DFT results

AlN, Ge_Al-H_i complex, charge +1, spin 1/2, about Cs symmetry, nucleus: N with 4 Al at 1.88 to 1.90 Å, 2.29 Å from the atom with the most spin, mean of 2 alike
functional: r2SCAN on HSE06 geometries
remark: this charge is never the stable one; in a test radical the isotropic part was over 25% off the all-electron value
isotropic hyperfine parameter A_iso of ¹⁴N: 10.5 MHz
¹⁴N dipolar HFCC A_dip (A∥ = A_iso + 2A_dip): 3.75 MHz

hexagonal BN, Mg_B-Mg_B complex, at the measured lattice, charge -1, spin 1/2, about C1 symmetry, nucleus: N with 2 B at 1.40 Å and 1 Mg at 1.94 Å, 2.73 Å from the atom with the most spin
functional: DD-PBE0 on HSE06 geometries
remark: this charge is never the stable one
isotropic hyperfine parameter A_iso of ¹⁴N: 13.7 MHz
¹⁴N dipolar HFCC A_dip (A∥ = A_iso + 2A_dip): 2.83 MHz
¹⁴N NQCC: -2.48 MHz
N↑ − N↓ in the atom's Voronoi cell: 0.049 electrons